Calculated properties

* hexagonal Sn2Ga3CoLa3(10-10) slab [P-62m], d_slab = 6.4 Å: PET-OMat-S (machine-learned potential) surface energy 0.6 J/m²
* rhombohedral AlPd6La2(0001) slab [R-3m], d_slab = 17.4 Å: GGA-PBEsol surface energy 1.1 J/m²